[r²SCAN shifted to the HSE06 gap] BiCd₂O₂(AsO₄) (space group No. 36): refractive index at 589 nm (along a) = 2.05, refractive index at 589 nm (along b) = 2.02, refractive index at 589 nm (along c) = 2.10
[r²SCAN shifted to the HSE06 gap] Ba₃La₄O₉ (space group No. 146): refractive index at 589 nm (across c) = 1.98, refractive index at 589 nm (along c) = 1.97
[r²SCAN shifted to the HSE06 gap] PuH₂CP₂O₆ (space group No. 12): refractive index at 589 nm (at 20° from a) = 1.81, refractive index at 589 nm (at 4° from b) = 1.87, refractive index at 589 nm (at 44° from c) = 1.91
[r²SCAN+rVV10 shifted to the HSE06 gap] LaSnTe₃ (space group No. 12): refractive index at 589 nm (at 16° from a) = 4.21, refractive index at 589 nm (along b) = 4.21, refractive index at 589 nm (at 31° from c) = 5.22
[r²SCAN+rVV10 shifted to the HSE06 gap] TlYI4 (space group C2/m): refractive index at 589 nm (perpendicular to the bc plane) = 2.20, refractive index at 589 nm (along b) = 2.24, refractive index at 589 nm (along c) = 2.37
[r²SCAN shifted to the HSE06 gap] Ba₂SiO₂S₂ (space group No. 11): refractive index at 589 nm (along b) = 1.99, refractive index at 589 nm (at 35° from a) = 2.01, refractive index at 589 nm (at 16° from c) = 2.07
[r²SCAN+rVV10 shifted to the HSE06 gap] PtSeS (space group No. 166): refractive index at 589 nm (across c) = 5.25, refractive index at 589 nm (along c) = 4.03
[r²SCAN shifted to the HSE06 gap] GaMo4S8 (space group R3m): refractive index at 589 nm (across c) = 3.61, refractive index at 589 nm (along c) = 3.63